Simulation summary

We ran r2SCAN+rVV10 and r2SCAN on BiF3N2 (P21/m) and found that its strongest IR peak position is 141 cm^-1, its integrated molar absorption coefficient of the strongest IR band is 390 km/mol, its sum of infrared (IR) band intensities is 1488 km/mol and its highest longitudinal-optic (LO) polar mode frequency is 2405 cm^-1. We ran DFT (r2SCAN) on cesium hexafluorohafnate (P-3m1) and found that its phonon free energy at 50 K is 37 meV atom⁻¹, its phonon free energy at 100 K is 31 meV atom⁻¹, its phonon free energy at 200 K is 8 meV atom⁻¹, its phonon free energy at 298 K is -24 meV atom⁻¹, its phonon free energy at 600 K is -165 meV atom⁻¹ and its phonon free energy at 1000 K is -409 meV atom⁻¹. When electrons as charge carriers in ClO4PbRe (Pmn21) is calculated with HSE06 + spin-orbit coupling, the Seebeck coefficient (1e+18 cm⁻³ doping, 300 K) is -680 μV/K, the Seebeck coefficient (1e+19 cm⁻³ doping, 300 K) is -482 μV/K, the Seebeck coefficient (1e+20 cm⁻³ doping, 300 K) is -287 μV/K and the Seebeck coefficient (1e+21 cm⁻³ doping, 300 K) is -101 μV/K. We ran HSE06 + spin-orbit coupling on electrons as charge carriers in Ag2GaInTe4 (I-42m) and found that its peak relaxation-time-normalized power factor at 300 K is 3.6 ×10¹⁰ W/(m K² s), its peak relaxation-time-normalized power factor at 600 K is 13 ×10¹⁰ W/(m K² s) and its peak relaxation-time-normalized power factor at 900 K is 25 ×10¹⁰ W/(m K² s).